| Formula | Symmetry | Case | Theory | Remark | Result |
|---|---|---|---|---|---|
| Mo₃Zn₂N | P4₁32, No. 213 | - | r²SCAN+rVV10 | - | V/N 12.8 Å³/atom |
| TiSnO₄ (100) | Cmmm, No. 65 | - | DFT-r2SCAN | on (100), with the saddle 0.04 eV below the gas | Ea(H₂(g) dissociative adsorption, r2SCAN) 0 eV |
| Ca7BeZr12O32 | Cm | - | DFT-r2SCAN | - | magnetization M 0.00 μ_B/atom |
| wurtzite-stannite Cu₂MgSiS₄ (010) | - | - | r²SCAN+rVV10 | - | ionization energy 5.31 eV |
| Ti₄GaSi₇ | I4̄m2, No. 119 | - | DFT-r2SCAN | - | formation energy from the elements -0.55 eV atom⁻¹ |
| chalcophanite (ZnMn₃O₇·3H₂O) | - | - | r²SCAN+U+rVV10 | - | calculated band gap 2.31 eV |
| CuAlSeS | Cc | - | DFT-r2SCAN | - | modulus of elasticity in shear 35 GPa; Young's modulus 91 GPa |
| Rb2LiYF6 | Fm-3m | - | DFT-r2SCAN | - | formation energy from the elements -3.60 eV atom⁻¹ |
| Zr3SnO8 | P-43m | - | DFT-r2SCAN | - | calculated smallest direct gap 4.68 eV |
| SnGe₂O₆ (310) | C2/c, No. 15 | - | DFT-r2SCAN | perhaps lowered by a distortion | surface energy 1.00 J/m2 |
| BaGdO2 | R-3m | interstitial Ar | DFT-r2SCAN | with one O atom pushed out of its site, with the framework broken | binding energy of a single interstitial Ar atom -5.60 eV |
| dititanium nitride | Fd3̄m, No. 227 | - | DFT-r2SCAN | - | magnetization M 0.00 μ_B/atom |
| LaMnSbO6 | P312 | - | r²SCANh | - | formation energy from the elements -2.41 eV atom⁻¹ |
| Ba₂Ta₅O₉ (001) | P4/mmm, No. 123 | - | DFT-r2SCAN | - | surface energy 1.15 J/m2 |
| Sr₁₉Ga₉N₉ | C2/m, No. 12 | - | r²SCAN+rVV10 | - | modulus of elasticity in shear 17 GPa; Young's modulus 44 GPa |
| Y4TlInSe2 | P-6m2 | - | DFT-r2SCAN | - | magnetization M 0.00 μ_B/atom |